HfTaNbC3 (P-3m1) by DFT-PBEsol (remark: without LO-TO splitting) → top optical phonon 701 cm⁻¹
Sr6S5Se (C2/m), +2.25% biaxial strain in the (001) plane by DFT-PBEsol (remark: without LO-TO splitting) → top optical phonon 227 cm⁻¹
InAl2B2N5 (Imm2, orthorhombic) by DFT-r2SCAN (remark: without LO-TO splitting) → top optical phonon 947 cm⁻¹
wurtz-kesterite copper zinc silicon sulfide, +2% uniaxial strain along [100] by DFT-PBEsol (remark: without LO-TO splitting) → top optical phonon 497 cm⁻¹
HfMg5 (Cmmm) by DFT-r2SCAN (remark: without LO-TO splitting) → top optical phonon 266 cm⁻¹
AlBAs2 (R3m, rhombohedral), -3% uniaxial strain along [1-100], other dimensions held by DFT-PBEsol (remark: doubtful: the smearing may have much effect on the result; without LO-TO splitting) → top optical phonon 639 cm⁻¹
NbNiIrPt (Pmmm) by DFT-HSE06 (remark: without LO-TO splitting) → top optical phonon 202 cm⁻¹
CrTiSiC3 (P3m1, trigonal) by DFT-r2SCAN (remark: without LO-TO splitting) → top optical phonon 763 cm⁻¹